Within DFT-r2SCAN, a MgSnSi2O6(001) slab in No. 15 (5.1-Å-thick slab) is found to have a calculated band gap of 4.9 eV.

a Sr2OTe(110) slab in No. 63 (12.2-Å-thick slab) was studied in HISS, where its calculated band gap equals 2.7 eV.

Within DFT (LDA), a V5Al(100) slab in No. 65 (8.6-Å-thick slab) is found to have a calculated band gap of 0.0 eV.

Within HISS, the (100) surface of PbHg4Se5 in Imm2 (4.4 Å film) is found to have a calculated band gap of 2.6 eV.

La2Mn2CGe2 in No. 12 was studied in HISS, where its calculated band gap equals 0.0 eV.

The (110) surface of CoNiZn2 in Fm-3m (6.0 Å film) was studied in PBEsol+DMFT, where its calculated band gap equals 0.0 eV.

A film, in (10-10) orientation, of Mg3RhCu2In3 (thickness: approx. 13 Å, indexing: ordered cell, substitution: Cd for outermost In) was studied in DFT-HSE06, where its calculated band gap equals 0.0 eV.

SrCaAg4Ge2S8 in No. 16 was studied in DFT-r2SCAN, where its calculated band gap equals 0.7 eV.